First-principles data

| compound | system | method | remark | result |
|---|---|---|---|---|
| gaseous MgClBr | name: bromochloromagnesium | ωB97M-V//ωB97X-D3(BJ) | not checked against measurements | AIE 10.67 eV; vertical electron affinity 0.46 eV; adiabatic electron affinity (EA_a) 1.01 eV; VDE (anion) 1.75 eV |
| dicobalt hexacarbonyl tert-butylacetylene adsorbed on bare AlN(10-10) | coverage 0.59 per nm², intact | r²SCAN+rVV10 | at best metastable, as a reacted form is lower in r2SCAN+rVV10 | surface deformation energy 2.80 eV; E_def(adsorbate) 3.53 eV; interaction energy of the deformed adsorbate and surface -11.85 eV; change in nonlocal dispersion energy on adsorption -1.01 eV |